Relaxed structures from a DFT study of interstitial C next to interstitial C in SiC (P63mc)

They can include metastable forms and reference structures, such as a clean host or a free molecule. Learned potentials proposed many of the starting structures, and made any amorphous part.

A periodic cell (C82Si80, charge +2), relaxed in HSE06:
162
Lattice="-6.1558 10.6622 0 7.6948 -2.6655 -10.0772 -12.3116 -5.3311 0" pbc="T T T"
Si 0.004 -5.329 -10.07
Si 1.542 -2.661 -10.07
Si -4.616 2.666 -10.072
Si -1.537 2.663 -10.071
Si -3.08 5.329 -10.072
C 0.334 0.193 -8.296
C -3.098 -5.407 -8.203
C -6.124 -5.337 -8.198
C -1.622 -2.822 -8.222
C -4.628 -2.675 -8.174
C 4.617 -2.667 -8.19
C -7.678 -2.649 -8.195
C 1.532 -2.648 -8.176
C -9.239 0.033 -8.204
C -6.23 0.018 -8.204
C -3.257 0.004 -8.223
C 3.186 0.031 -8.207
C -10.785 2.641 -8.198
C -1.531 2.648 -8.177
C -7.693 2.673 -8.192
C -4.614 2.661 -8.18
C 1.617 2.745 -8.207
C -6.156 5.339 -8.179
C -3.083 5.329 -8.186
C -0.009 5.324 -8.192
Si -4.625 -6.266 -7.558
Si -6.168 -3.568 -7.553
Si -7.736 -0.875 -7.559
Si 1.738 -0.892 -7.566
Si 4.677 -0.894 -7.561
Si -9.232 1.791 -7.559
Si -6.169 1.784 -7.554
Si 3.119 1.803 -7.558
Si 0.094 1.951 -7.567
Si -7.691 4.433 -7.553
Si -4.619 4.441 -7.555
Si -1.548 4.445 -7.555
Si 1.557 4.5 -7.562
Si -3.074 7.101 -7.555
Si -0.008 7.095 -7.559
Si -3.16 -3.696 -7.543
Si -0.01 -3.552 -7.542
Si -2.186 -1.262 -7.544
Si -4.781 -0.892 -7.543
Si -3.085 1.764 -7.542
C -0.572 -0.331 -7.447
C -0.923 -0.534 -6.234
C -7.652 -6.231 -5.669
C -3.158 -3.661 -5.652
C -6.177 -3.573 -5.662
C -9.213 -3.539 -5.663
C -2.036 -1.176 -5.666
C -7.737 -0.883 -5.663
C -4.749 -0.908 -5.651
C 1.67 -0.87 -5.676
C -10.766 -0.843 -5.668
C -3.071 1.739 -5.655
C -12.323 1.762 -5.665
C -9.231 1.79 -5.661
C -6.163 1.777 -5.658
C 0.078 1.882 -5.676
C -10.785 4.4 -5.663
C -7.695 4.442 -5.658
C -4.619 4.442 -5.662
C -1.548 4.433 -5.665
C -6.182 7.135 -5.655
C -3.085 7.107 -5.666
Si -9.132 -5.308 -5.027
Si -6.138 -5.345 -5.033
Si -1.635 -2.839 -4.972
Si -7.689 -2.654 -5.033
Si -4.664 -2.695 -5.025
Si -10.706 -2.588 -5.028
Si -9.241 0.027 -5.031
Si -6.232 0.009 -5.019
Si -3.276 0.001 -4.971
Si 0.333 0.193 -4.987
Si -10.785 2.643 -5.034
Si -7.696 2.67 -5.032
Si -4.621 2.665 -5.04
Si -1.534 2.664 -5.035
Si -9.263 5.258 -5.019
Si -6.157 5.331 -5.04
Si -3.08 5.33 -5.04
Si -0.012 5.329 -5.039
Si -4.612 8.004 -5.037
Si -1.538 7.989 -5.04
C -12.316 -0.004 -3.152
C 0.001 0 -3.188
C -13.853 2.665 -3.155
C -4.608 2.664 -3.156
C -1.531 2.663 -3.158
C -6.152 5.341 -3.157
C -3.075 5.333 -3.157
C -4.615 8.005 -3.162
C -9.213 -5.321 -3.149
C -10.759 -2.655 -3.148
C -7.689 -2.661 -3.146
C -4.627 -2.673 -3.14
C -9.236 0.006 -3.139
C -6.173 0.006 -3.131
C -3.109 -0.005 -3.121
C -10.778 2.658 -3.142
C -7.69 2.67 -3.136
C -12.306 5.33 -3.147
C -9.238 5.312 -3.131
C -7.715 7.97 -3.122
Si -10.743 -4.429 -2.512
Si -7.678 -4.434 -2.508
Si -12.307 -1.774 -2.521
Si -9.222 -1.773 -2.515
Si -6.16 -1.773 -2.506
Si -3.097 -1.789 -2.5
Si -13.85 0.89 -2.523
Si -10.782 0.883 -2.521
Si -7.703 0.894 -2.506
Si -4.638 0.899 -2.495
Si -1.552 0.893 -2.536
Si -9.24 3.542 -2.509
Si -15.384 3.56 -2.526
Si -12.318 3.555 -2.525
Si -6.136 3.567 -2.541
Si -3.07 3.56 -2.528
Si -10.774 6.211 -2.507
Si -7.698 6.194 -2.496
Si -4.608 6.226 -2.53
Si -6.159 8.869 -2.539
C -6.11 3.581 -0.657
C -10.775 -4.452 -0.634
C -12.304 -1.779 -0.627
C -9.231 -1.789 -0.629
C -6.156 -1.771 -0.612
C -13.845 0.894 -0.627
C -10.782 0.882 -0.625
C -7.701 0.896 -0.593
C -4.62 0.898 -0.609
C -1.538 0.883 -0.642
C -9.233 3.543 -0.595
C -15.393 3.565 -0.638
C -12.324 3.56 -0.634
C -3.054 3.563 -0.638
C -13.844 6.225 -0.616
C -10.769 6.216 -0.613
C -7.691 6.21 -0.611
C -4.599 6.237 -0.64
C -9.24 8.882 -0.616
C -6.164 8.885 -0.647
Si -7.637 2.7 -0.09
Si -13.838 -2.67 -0.011
Si -10.775 -2.68 -0.012
Si -15.379 0.009 -0.01
Si -12.32 -0.006 -0.003
Si -9.253 -0.021 -0.03
Si -3.077 -0.002 -0.003
Si -0.006 -0.009 -0.01
Si -13.867 2.672 -0.015
Si -10.804 2.659 -0.033
Si -4.579 2.681 -0.018
Si -15.384 5.333 -0.003
Si -6.126 5.357 -0.018
Si -7.698 7.995 -0.004
Si -4.616 8.012 -0.016

A periodic cell (C82Si80), relaxed in HSE06:
162
Lattice="-6.1558 10.6622 0 7.6948 -2.6655 -10.0772 -12.3116 -5.3311 0" pbc="T T T"
Si 0.005 -5.326 -10.068
Si 1.535 -2.652 -10.059
Si 0.052 0.031 -10.075
Si -4.615 2.663 -10.071
Si -1.534 2.652 -10.06
Si -3.08 5.329 -10.071
C -1.669 -2.869 -8.261
C -3.322 -0.013 -8.264
C -3.107 -5.42 -8.2
C -6.123 -5.344 -8.198
C -4.647 -2.686 -8.182
C 4.613 -2.67 -8.189
C -7.683 -2.649 -8.197
C 1.526 -2.632 -8.17
C -9.244 0.038 -8.204
C -6.249 0.014 -8.206
C 3.197 0.026 -8.202
C 0.338 0.196 -8.227
C -10.79 2.634 -8.197
C -1.522 2.633 -8.171
C -7.69 2.674 -8.189
C -4.612 2.657 -8.181
C 1.616 2.758 -8.202
C -6.156 5.344 -8.179
C -3.084 5.328 -8.186
C -0.015 5.32 -8.191
Si -4.626 -6.272 -7.559
Si -3.165 -3.696 -7.554
Si -6.173 -3.572 -7.559
Si -0.039 -3.525 -7.555
Si -2.148 -1.239 -7.622
Si -7.744 -0.874 -7.561
Si -4.785 -0.897 -7.556
Si 4.674 -0.892 -7.562
Si -3.077 1.726 -7.555
Si -9.231 1.792 -7.559
Si -6.166 1.779 -7.556
Si 3.112 1.801 -7.561
Si -7.692 4.438 -7.555
Si -4.622 4.439 -7.559
Si -1.55 4.427 -7.557
Si 1.556 4.498 -7.561
Si -3.09 7.108 -7.557
Si -0.015 7.089 -7.56
Si 1.702 -0.845 -7.546
Si 0.115 1.897 -7.547
C -0.672 -0.388 -7.41
C -0.844 -0.488 -6.076
C -2.065 -1.192 -5.76
C -7.631 -6.228 -5.667
C -3.169 -3.678 -5.656
C -6.176 -3.574 -5.667
C -9.204 -3.532 -5.662
C -7.741 -0.878 -5.663
C -4.77 -0.909 -5.657
C 1.721 -0.859 -5.652
C -10.754 -0.825 -5.664
C -3.067 1.73 -5.662
C -12.323 1.761 -5.665
C -9.225 1.798 -5.661
C -6.161 1.777 -5.658
C 0.112 1.92 -5.653
C -10.779 4.394 -5.663
C -7.69 4.445 -5.658
C -4.619 4.441 -5.664
C -1.549 4.431 -5.666
C -6.187 7.144 -5.662
C -3.086 7.107 -5.667
Si -9.117 -5.308 -5.026
Si -6.128 -5.343 -5.038
Si -1.656 -2.799 -5.012
Si -7.685 -2.652 -5.039
Si -4.659 -2.693 -5.038
Si -10.701 -2.575 -5.028
Si -9.238 0.035 -5.03
Si -6.232 0.008 -5.02
Si -3.252 -0.037 -5.011
Si 0.334 0.193 -4.969
Si -10.784 2.642 -5.035
Si -7.689 2.676 -5.03
Si -4.609 2.658 -5.046
Si -1.517 2.652 -5.046
Si -9.261 5.259 -5.02
Si -6.155 5.345 -5.046
Si -3.08 5.33 -5.046
Si -0.011 5.326 -5.044
Si -4.613 8.026 -5.048
Si -1.539 7.992 -5.047
C -7.68 -2.658 -3.15
C -12.317 -0.005 -3.157
C -13.855 2.666 -3.162
C -4.607 2.666 -3.157
C -1.53 2.661 -3.16
C -12.299 5.334 -3.151
C -6.15 5.342 -3.158
C -3.076 5.333 -3.159
C -4.614 8.008 -3.163
C -9.2 -5.314 -3.141
C -10.749 -2.65 -3.144
C -4.623 -2.671 -3.145
C -9.231 0.01 -3.139
C -6.172 0.011 -3.129
C -3.1 -0.005 -3.137
C 0.033 0.018 -3.141
C -10.777 2.658 -3.144
C -7.688 2.672 -3.134
C -9.234 5.309 -3.13
C -7.711 7.978 -3.138
Si -10.738 -4.427 -2.498
Si -7.671 -4.431 -2.507
Si -12.303 -1.778 -2.524
Si -9.217 -1.774 -2.52
Si -6.154 -1.769 -2.507
Si -3.089 -1.784 -2.511
Si -13.851 0.89 -2.527
Si -10.783 0.882 -2.523
Si -7.701 0.9 -2.49
Si -4.627 0.897 -2.503
Si -1.54 0.888 -2.54
Si -9.235 3.54 -2.494
Si -15.386 3.565 -2.53
Si -12.321 3.558 -2.533
Si -6.137 3.567 -2.528
Si -3.067 3.557 -2.53
Si -10.766 6.213 -2.507
Si -7.694 6.204 -2.504
Si -4.61 6.23 -2.532
Si -6.158 8.882 -2.543
C -12.338 3.566 -0.654
C -10.767 -4.451 -0.62
C -12.304 -1.784 -0.63
C -9.229 -1.801 -0.644
C -6.154 -1.767 -0.611
C -13.849 0.894 -0.632
C -10.79 0.876 -0.637
C -7.709 0.897 -0.584
C -4.62 0.898 -0.613
C -1.54 0.882 -0.639
C -9.239 3.534 -0.587
C -15.397 3.567 -0.64
C -6.117 3.577 -0.645
C -3.055 3.563 -0.639
C -13.839 6.228 -0.615
C -10.766 6.215 -0.612
C -7.692 6.209 -0.614
C -4.601 6.237 -0.641
C -9.239 8.882 -0.62
C -6.166 8.882 -0.644
Si -13.839 -2.672 -0.01
Si -10.771 -2.682 -0.006
Si -15.382 0.009 -0.01
Si -12.322 -0.008 -0.003
Si -9.262 -0.038 -0.03
Si -3.08 -0.001 -0.002
Si -13.871 2.674 -0.015
Si -10.825 2.657 -0.035
Si -4.584 2.68 -0.006
Si -15.38 5.336 0.001
Si -6.129 5.354 -0.006
Si -7.7 7.991 -0.003
Si -4.62 8.012 -0.015
Si -6.161 10.652 -0.01
